Simulation summary

| formula | method | remark | reaction energy with each species adsorbed separately [eV] |
|---|---|---|---|
| COOH* → CO₂* + H* on Ru(0001) | optB88-vdW//rev-vdW-DF2 | not checked against measurements | -0.09 |